Q: What does PBEsol give for a single W adatom on one layer of pseudomorphic Au on Ru(0001) (remark: not checked against measurements; the adatom is metastable, as it's lower once it enters or rearranges the surface; functionals disagree on its spin; the added element's arrangement is assumed)?
A: The hopping diffusion barrier in the easiest direction is 0.146 eV and the barrier for exchange with a surface atom is 0.464 eV.

Task: estimate the r2SCAN+rVV10 result for a single Cl adatom on Cu(111) (remark: this method missed its lab check on barriers).
Answer: hopping diffusion barrier in the easiest direction 0.085 eV